{"compound": "wurtzite ZnO", "system": "N–Li complex (N_O–Li_i), charge +1, spin 1/2, about Cs symmetry, nucleus: Zn with 3 O at 1.93 to 1.94 Å and 1 N at 2.18 Å, 2.18 Å from the atom with the most spin", "method": "r2SCAN on HSE06 geometries", "remark": "the isotropic part lacks core polarization", "isotropic ⁶⁷Zn hyperfine coupling a [MHz]": -24.5, "axial ⁶⁷Zn hyperfine coupling b (A∥ = a + 2b) [MHz]": 9.07}